Calculated properties

1. CdSnO2 (P4mm), at 0.5 GPa: GLLB-SC calculated electronic band gap 1.11 eV
2. 1T-hafnium diselenide (P-3m1, trigonal): optB88-vdW cell volume per atom 25.6 Å3/atom